Task: estimate the r²SCAN+rVV10 result for the reaction O-H* + WF6 → O-WF5* + HF (first ligand exchange) on amorphous SiO2 with 4.1 OH per nm² (1.45 nm² cell) (remark: this method missed its lab check on barriers; one patch of a glass that a learned potential made).
Answer: intrinsic activation energy (adsorbed state to transition state) 0.54 eV, transition-state energy relative to the separated reactants -0.03 eV, reverse barrier height measured from the adsorbed product state 0.37 eV and overall energy barrier including desorption (largest rise from any state to a subsequent one) 0.71 eV

Task: estimate the rev-vdW-DF2//r²SCAN+rVV10 result for the reaction GeH3C4H9(g) → GeH2C4H9* + H* (dissociative adsorption) at the two atoms of one dimer (bare Si and bare Si) on clean Si(001)-2×1 (2.36 nm² cell) (remark: r2SCAN+rVV10 missed its lab check on barriers).
Answer: ΔE‡ (from the adsorbed state) 0.33 eV, transition-state energy relative to the separated reactants -0.48 eV and reverse barrier 2.01 eV